Calculated properties

[DLPNO-CCSD(T)/CBS//B3LYP-D4 plus ωB97M-V/SMD solvation] Si–O scission in Si(OH)F2-OH by HF2⁻(aq), extra explicit waters: 3, etchant: 1 M, mechanism: associative (remark: this method missed its lab check): free energy at 25 °C of the third activated complex (cleavage of the Si-O bond) with the separated reactants taken as zero = 20.4 kJ/mol, relative Gibbs energy of the post-reaction complex (25 °C, separated reactants as zero) = -25.7 kJ/mol
[ωB97M-V/SMD//B3LYP-D4] aqueous Ga-As scission with HF as the etching species (Ga(OH)2(H2O)-AsH2 cluster for GaAs), no additional explicit waters, 1 M etchant, path with the incoming group binding the metal first (remark: this method missed its lab check; in ωB97M-V/SMD it lies below a neighboring minimum, so is no barrier from that side; the vibrations don't confirm a saddle; includes the metal's uptake of water; the metal may hold too few waters): free energy at 25 °C of the third activated complex (cleavage of the Ga-As bond) with the separated reactants taken as zero = -16.7 kJ/mol